Calculated properties

1. amorphous Ga-Zn oxide (Ga:Zn = 1:1), Zn atom (bonded to 4 O at 1.85 to 2.04 Å), defect-free, quenched sample 1: LAK on r2SCAN geometries (remark: such values missed their lab check; a learned potential made the glass) zinc-67 quadrupolar coupling C_Q -20.4 MHz
2. F-terminated Si(100)-(2×1) (one F per dimer atom), etch step (*Si)2(*SiF)Si• + NF3(g) → (*Si)2(*SiF)SiF + NF2(g) (the dangling bond taking F from NF3), 1.18 nm² surface cell: r2SCAN+rVV10 Si-F distance at the transition state (a bond that the reaction forms) 2.47 Å, fluorine–nitrogen separation in the transition state for the bond that breaks 1.57 angstrom, lower bound on the magnitude of the TS imaginary frequency 427 cm-1
3. Si-terminated (021) surface of C49-TiSi2 (indexed with a < c < b) with a layer of adsorbed I atoms, surface cell area 1.36 nm²: RPBE//rev-vdW-DF2 (remark: not checked against measurements) E_f per adsorbate at 0.7 nm⁻² (average, referenced to I2(g)) -1.20 eV, E_f per adsorbate at 1.5 nm⁻² (average, referenced to I2(g)) -1.20 eV, E_f per adsorbate at 2.2 nm⁻² (average, referenced to I2(g)) -1.15 eV, E_f per adsorbate at 2.9 nm⁻² (average, referenced to I2(g)) -1.05 eV, E_f per adsorbate at 3.7 nm⁻² (average, referenced to I2(g)) -1.04 eV, E_f per adsorbate at 5.9 nm⁻² (average, referenced to I2(g)) -0.94 eV
4. clean Al(111) surface, O atom (in Cl2MoO2; bonded to Mo, and to 3 Al of the surface; one of 2 alike) of reacted MoO2Cl2 (split into ClMo (on Al), 2 × O (on Al) and Cl (on Al)), surface coverage 0.91 nm⁻²: r2SCAN on r2SCAN+rVV10 geometries (remark: other products may be lower) O Bader charge (ground state) -1.70 e, final-state partial charge on O from Bader analysis, including the charge of the core hole -1.05 e, increase in the adsorbate's Bader electron population with the core hole (an overestimate of the charge transfer) 0.51
5. B2 nickel monoaluminide (Pm-3m, #221), Ge substitutional on Al: r²SCAN (remark: not checked against measurements) relaxation volume 0.5 Å³, strain derivative of the formation energy under tensile biaxial strain in the (001) plane -4 meV/%, strain coefficient of the formation energy for uniaxial stress along [100], tension positive -1 meV/%
6. reaction Al(C2H5)3Cl(a) → Al(C2H5)3(a) + Cl(a) on Al-terminated γ-TiAl(110): r2SCAN+rVV10//rev-vdW-DF2 (remark: this method puts whole depositions too far uphill; the slab's lower magnetic state isn't used) ΔrE for separately adsorbed species -0.13 eV
7. a-InGaZnO4 model prepared by cooling at 270 K/ps, In atom (neighbours O at 2.16, 2.17, 2.19 and 2.28 Å; H at 1.76 Å; nearest metal Zn at 3.07 Å; 1.76 Å from the defect) at interstitial H (charge -1; as H on metal; nearest metals In at 1.8 Å, Zn at 2.1 Å, In at 2.8 Å, Ga at 3.1 Å and Zn at 3.3 Å): r²SCAN (remark: not checked against measurements; a learned potential made the glass; usually not the lowest form at this charge; includes a lasting rearrangement of the glass; without the cell's charged background, about 0.2 eV higher per unit of positive charge; with the core hole its sign may differ) In 1s BE shift (initial state only) vs. mean In BE of the defect-free film 0.24 eV, defect-induced initial-state shift in the In 1s binding energy of the same atom -0.01 eV
8. wurtzite-type AlN with zinc substituted on 8.33% and hafnium on 8.33% of the cation sites, 0 GPa, Al40Zn4Hf4N48 quasirandom supercell, single configuration: LDA static relative permittivity εr normal to c at constant strain 8.88, static k value along c at fixed strain 11.85
9. gallium zinc oxide (amorphous, 2 Ga per 1 Zn), Ga atom (bonded to 4 O and 1 H; to 4 O without the defect; 2.13 Å from the defect) at interstitial H (charge -1; as H on metal; nearest metals Ga at 1.6 Å, Ga at 2.1 Å, Ga at 2.9 Å, Zn at 3.1 Å and Zn at 3.2 Å): r²SCAN (remark: such values missed their lab check; a learned potential made the glass; usually not the lowest form at this charge; includes a lasting rearrangement of the glass) nuclear quadrupole coupling constant C_Q of ⁷¹Ga -24.6 MHz, asymmetry parameter η of the electric field gradient tensor 0.67
10. one Cr atom on suspended single-layer 1T-HfS2 with a closest-spaced pair of V_S, one per face: RPBE on r2SCAN+rVV10 geometries (remark: not checked against measurements) ΔE‡ for passage through the sheet, relative to the landing site 1.76 eV
11. RuAl (ruthenium aluminide) (Pm-3m, #221), compression ∥ [100], all other σij = 0: r²SCAN [010] lateral strain at a longitudinal compressive strain of 12% 4.1 %, [010] lateral strain at a longitudinal compressive strain of 14% 5.0 %, [010] lateral strain at a longitudinal compressive strain of 16% 6.1 %
12. B + Cd system (two neutral atoms in free space), zero of energy at infinitely separated atoms, lowest electronic state obtained: scalar-relativistic Hartree-Fock (remark: not checked against measurements) interaction potential at an internuclear distance of 0.9 Å 66.13 eV, interaction potential at an internuclear distance of 1 Å 42.51 eV, interaction potential at an internuclear distance of 1.1 Å 28.24 eV, interaction potential at an internuclear distance of 1.2 Å 19.19 eV, interaction potential at an internuclear distance of 1.3 Å 13.19 eV, interaction potential at an internuclear distance of 1.4 Å 9.083 eV
13. third intermediate in the aqueous cleavage of the Si-O bond of SiF3-OSi(OH)3 (a cluster model of SiO2) by water (helped by ethylenediamine), 3 further explicit waters, etchant at 1 mol/L, associative path; at this point: adduct: ωB97M-V/SMD//B3LYP-D4 Wiberg bond order (WBO) of the silicon–oxygen bond to the leaving group 0.55, intrinsic atomic orbital (IAO) charge on the Si center 1.90 e, partial charge on the leaving oxygen from intrinsic atomic orbital analysis -1.05 e
14. wurtzite Al0.75Sc0.25N with Ca on 8.33% of the cation sites and Hf on 8.33% of the cation sites, stress-free, one quasi-random Al28Sc12Hf4Ca4N48 cell: r²SCAN piezoelectrically stiffened longitudinal sound velocity along the c axis 7.75 km s⁻¹
15. gaseous Ni(OMe)2⁻, doublet, anion of: dimethoxonickel: ωB97X-D3(BJ) distance between the central Ni atom and a coordinating O atom 1.825 angstrom, ∠O–Ni–O 180 °
16. gas-phase reaction GaMe2(OtBu) → GaMe(OtBu) + Me: PBE0-D3(BJ) Ga-C internuclear distance to the outgoing ligand in the undissociated reactant 1.956 angstrom, Wiberg-Mayer bond order to the leaving group (total) 0.86, relaxed force constant of the breaking bond 231 N/m, Bader charge of the leaving ligand in the reactant -0.41 e, electronic dissociation energy with fragments kept at their geometries in the reactant 350 kJ/mol
17. indium gallium oxide (amorphous, 2 In per 1 Ga), O atom (bonded to 3 In; 3.63 Å from the defect) at interstitial H (charge +1; as a hydroxyl; nearest metals Ga at 2.5 Å, Ga at 2.6 Å, In at 2.7 Å, In at 2.8 Å and In at 2.9 Å): HSE06 on r2SCAN geometries (remark: such values missed their lab check; a learned potential made the glass) oxygen-17 quadrupolar coupling C_Q 4.64 MHz
18. gas-phase dissociative attachment (e + Ga(GeH3)Cl2 → GeH3⁻ + GaCl2): ωB97M-V//ωB97X-D3(BJ) (remark: not checked against measurements) 0 K thermochemical threshold energy 1.16 eV
19. adsorbed Si2H6 on NiSi(111) (mixed Ni/Si termination, 2.6 Si/nm² preadsorbed), surface cell area 1.16 nm²: optB88-vdW//rev-vdW-DF2 (remark: the same calculation in rev-vdW-DF2 missed its lab check on clean surfaces) binding energy to the surface (negative if bound) -0.47 eV
20. S substituting for Al at the coincidence interface of Al3Sc(111) with Ti-terminated TiN(111), area per solute 0.87 nm², supercell with 1:4 surface cells, rotation angle 0°, in-plane strains in TiN of -3.4% and -3.4%: r²SCAN (remark: this method missed its lab check; an idealized interface, with no sites tried inside the TiN; the conductor would break within itself first) ΔW_sep per solute atom (Rice-Wang), solute on the Al3Sc fracture surface, negative for embrittlement -1.08 eV, change in work of separation per unit area, solute on the Al3Sc fracture surface -0.20 J/m^2
21. Ca + Sr system (two neutral atoms in free space), lowest-energy state found, separate α and β spatial orbitals: scalar-relativistic r2SCAN excess of α over β electrons at an interatomic distance of 1.3 Å 2, excess of α over β electrons at an interatomic distance of 1.4 Å 2, excess of α over β electrons at an interatomic distance of 1.5 Å 2, excess of α over β electrons at an interatomic distance of 1.6 Å 2, excess of α over β electrons at an interatomic distance of 1.8 Å 2, excess of α over β electrons at an interatomic distance of 2 Å 2
22. Cu + Rb system (two neutral atoms in free space), lowest-energy state found, separate α and β spatial orbitals: scalar-relativistic r2SCAN excess of α over β electrons at an interatomic distance of 1.2 Å 0.00, excess of α over β electrons at an interatomic distance of 1.3 Å 0.00, excess of α over β electrons at an interatomic distance of 1.4 Å 0.00, excess of α over β electrons at an interatomic distance of 1.5 Å 0.00, excess of α over β electrons at an interatomic distance of 1.6 Å 0.00, excess of α over β electrons at an interatomic distance of 1.8 Å 0.00
23. Mo(NH)F2* dissociation to Mo(NH)F* and F* on the Mo/N termination of β-Mo2N(001): harmonic transition-state theory on optB88-vdW//rev-vdW-DF2 (remark: the same calculation in rev-vdW-DF2 missed its lab check on barriers) log10(k1/s⁻¹), forward step, T = 200 °C 8.7, log10(k1/s⁻¹), forward step, T = 300 °C 9.4, log10(k1/s⁻¹), forward step, T = 400 °C 9.9, log10 kb (s⁻¹ per site, unit coverages) at 300 °C 8.2
24. ZnSe (zinc selenide) (F-43m, #216), (110) antiphase boundary, after lateral rigid-body translation from the ideal structure, 2% in-plane biaxial tensile strain: r²SCAN excess volume per unit fault area, ΔV/A 0.164 angstrom
25. scandium-doped zinc blende GaN, 4.17 at.% on the cation sublattice, 0 GPa, Ga46Sc2N48 quasirandom supercell, single configuration: PBEsol a-axis length 4.513 angstrom
26. Σ81 (778)[1-10] symmetric tilt grain boundary in bcc Ta: PBEsol (remark: not checked against measurements; a lower structure may exist; may depend on the cell's size) separation work 4.66 J/m^2
27. antiparallel bilayer of H-WTe2 on H-MoTe2 with its upper layer shifted 5/12 of the cell's long diagonal from AbA AcA stacking, sites lettered from the bottom, anions in capitals, strained to a common lattice, AbA BaB is at 1/3: r2SCAN+rVV10 (remark: not checked against measurements) energy relative to AbA BaB stacking 15.67 meV per unit cell, spacing of the atomic planes bounding the van der Waals gap 3.617 angstrom, electrostatic potential offset between vacuum plateaus (top minus bottom) 34.6 mV
28. amorphous SiO2 with 4.1 OH/nm², reaction Mo(CO)6 → Mo(CO)5* + CO at a full inhibitor layer of butyl(dimethylamino)dimethylsilane (bound by SiMe2(nBu)(NMe2) + H* → SiC6H15* + C2H7N; 2.1 per nm²), less one molecule per cell,, 1.45 nm² supercell: r2SCAN+rVV10 (remark: one patch of a glass that a learned potential made; the slab has a lower form) Bader charge of the reacting O atom at the transition state -1.45 e, Bader charge of the reacting Mo atom at the transition state 1.44 e, Bader charge of the reacting C atom at the transition state 1.13 e
29. Ni(CO)2(N2)⁺ → Ni(CO)(N2)⁺ + CO (gas phase): ωB97M-V//ωB97X-D3(BJ) (remark: not checked against measurements; far from the other functionals; the double hybrid and the other functionals disagree) ΔE of dissociation at 0 K 0.98 eV
30. O2 as a molecular interstitial in an amorphous oxide with cation composition Ga:Zn = 5:1, site beside a cavity, triplet O2 when q = 0, no metal–O bond at either end: HSE06 (relaxed in HSE06) (remark: a learned potential made the glass; not checked against measurements, and a related check on crystals missed; one site in one model) U_eff 0.43 eV
31. TiO2 (rutile), coherent epitaxial (101) film on IrO2 substrate, space group P21/c, parent rutile axes: LDA (remark: the same calculation in r2SCAN+rVV10 missed its lab check; r2SCAN+rVV10 missed a lab check of how strain shifts anatase's soft mode; undoped rutile TiO2 comes out much too soft) soft-mode frequency along the a axis 126 cm-1, frequency of the soft mode polarized along b 155 cm-1, soft phonon frequency for polarization along c 126 cm-1, soft-mode fraction of the ionic dielectric constant along a 0.88, proportion of the ionic dielectric response along b arising from the soft phonon 0.95, soft-mode fraction of the ionic dielectric constant along c 0.15
32. neutral complex [Ta(H3SiO4)(OH)4(H2O)] in water, octahedral, singlet, ligand bound by 1 O, protonated at O ×3; ligand, in any protonation state: silicate: ωB97M-V/SMD//B3LYP-D4 with 12 explicit outer waters summed IAO partial charge of the outer waters 0.20 e